DFT results

With DFT (PBE), we obtain for CaIn<sub>4</sub>Sn<sub>3</sub> intermetallic (P4/mmm) an atomic volume of 27.5 Å^3/atom.